DFT results

Y3Zn2Al2Si4As (space group #160) / Meep, on r2SCAN / wire-grid PER at 365 nm 38.7 dB / WGP transmittance at 365 nm 63 %
ReGaSi (space group P4/nmm) / Meep, on r2SCAN with the gap of HSE06 / wire-grid PER at 365 nm 42.6 dB / WGP transmittance at 365 nm 48 %
NaLi11Ag6BiSb5 (space group #115) / Meep, on r2SCAN with the gap of HSE06 / wire-grid PER at 365 nm 59.2 dB / WGP transmittance at 365 nm 57 %
LiSrAlSb2 (space group #156) / Meep, on r2SCAN with the gap of HSE06 / wire-grid PER at 365 nm 50.7 dB / WGP transmittance at 365 nm 59 %
ScHfRuIr (space group #216) / Meep, on r2SCAN / wire-grid PER at 365 nm 33.7 dB / WGP transmittance at 365 nm 64 %
W2B (space group P42/mnm) / Meep, on r2SCAN / wire-grid PER at 365 nm 31.6 dB / WGP transmittance at 365 nm 65 %
Mo3N2 (space group #166) / Meep, on r2SCAN / wire-grid PER at 365 nm 43.2 dB / WGP transmittance at 365 nm 62 %
MgHf2CoNi2Sb3 (space group #156), gap: HSE06, wavelength: 365, period: 100, width: 30, height: 200 / Meep, on r2SCAN with the gap of HSE06 (remark: a lower bound) / wire-grid PER at 365 nm 67.0 dB
Bi3Ir8Sb5Se6S2 (space group #146), gap: own, wavelength: 365, period: 100, width: 30, height: 150 / Meep, on r2SCAN with the gap of VASP's r2SCAN / wire-grid PER at 365 nm 48.1 dB / WGP transmittance at 365 nm 60 %
La4O (space group #221) / Meep, on r2SCAN+rVV10 / wire-grid PER at 365 nm 17.5 dB / WGP transmittance at 365 nm 65 %
Ir2TiAl (space group #139) / Meep, on r2SCAN / wire-grid PER at 365 nm 43.7 dB / WGP transmittance at 365 nm 62 %
3R-MoS2 (space group R3m), gap: G0W0, wavelength: 365, period: 100, width: 30, height: 150 / Meep, on r2SCAN with the gap of G0W0@r2SCAN / wire-grid PER at 365 nm 50.3 dB / WGP transmittance at 365 nm 59 %
Bi2O2Te (space group #38) / Meep, on r2SCAN with the gap of HSE06 / wire-grid PER at 365 nm 44.5 dB / WGP transmittance at 365 nm 61 %
3R-MoSeS / Meep, on r2SCAN with the gap of HSE06 / wire-grid PER at 365 nm 53.5 dB / WGP transmittance at 365 nm 59 %
Sc4Rh7As6 (space group #229) / Meep, on r2SCAN / wire-grid PER at 365 nm 34.9 dB / WGP transmittance at 365 nm 64 %
SrCa3Sb4 (space group P-62m) / Meep, on r2SCAN / wire-grid PER at 365 nm 22.0 dB / WGP transmittance at 365 nm 68 %
SrRh2Si2 (space group I4/mmm) / Meep, on r2SCAN / wire-grid PER at 365 nm 25.3 dB / WGP transmittance at 365 nm 66 %
Ta4Ge3As5 (space group #111), gap: HSE06, wavelength: 365, period: 100, width: 30, height: 150 / Meep, on PBEsol / wire-grid PER at 365 nm 49.8 dB / WGP transmittance at 365 nm 59 %
Li2AgBi (space group #216) / Meep, on r2SCAN / wire-grid PER at 365 nm 45.7 dB / WGP transmittance at 365 nm 61 %
Ir3ZnGa4 (space group #118) / Meep, on r2SCAN / wire-grid PER at 365 nm 36.2 dB / WGP transmittance at 365 nm 64 %
Ta3W4GeSi13 (space group C2) / Meep, on r2SCAN+rVV10 / wire-grid PER at 365 nm 53.2 dB / WGP transmittance at 365 nm 55 %
WRe3O (space group P-3m1), gap: HSE06, wavelength: 365, period: 100, width: 30, height: 150 / an index that was given by hand (remark: with an index that was given by hand) / wire-grid PER at 365 nm 57.4 dB / WGP transmittance at 365 nm 58 % / film RI at 365 nm 4.00 / film extinction coefficient at 365 nm 2.34
Bi2CdSnS5 (space group #156) / Meep, on r2SCAN with the gap of HSE06 / wire-grid PER at 365 nm 53.8 dB / WGP transmittance at 365 nm 55 %
ullmannite-type IrSbSe (space group P213), gap: HSE06, wavelength: 365, period: 100, width: 30, height: 150 / Meep, on r2SCAN with the gap of HSE06 / wire-grid PER at 365 nm 50.7 dB / WGP transmittance at 365 nm 53 %
ErHf3Ru4 (space group Im-3m) / Meep, on r2SCAN / wire-grid PER at 365 nm 41.4 dB / WGP transmittance at 365 nm 62 %
NiSiTe (space group #61) / Meep, on r2SCAN / wire-grid PER at 365 nm 35.4 dB / WGP transmittance at 365 nm 67 %
PdSi3P4 (space group #121) / Meep, on r2SCAN with the gap of HSE06 / wire-grid PER at 365 nm 52.5 dB / WGP transmittance at 365 nm 59 %
NiGeTe (space group #61) / Meep, on r2SCAN / wire-grid PER at 365 nm 33.7 dB / WGP transmittance at 365 nm 67 %
half-Heusler HfRhBi / Meep, on r2SCAN+rVV10 with the gap of HSE06 / wire-grid PER at 365 nm 56.8 dB / WGP transmittance at 365 nm 57 %
ScHf2Ir2PtSnBiTe (space group Cm) / Meep, on r2SCAN with the gap of HSE06 / wire-grid PER at 365 nm 63.3 dB / WGP transmittance at 365 nm 57 %
orthorhombic SnWO4 / Meep, on r2SCAN+U with the gap of HSE06 / wire-grid PER at 365 nm 10.7 dB / WGP transmittance at 365 nm 80 %
SmCuO3 (space group #62) / Meep, on r2SCAN+U with the gap of HSE06 / wire-grid PER at 365 nm 15.6 dB / WGP transmittance at 365 nm 69 %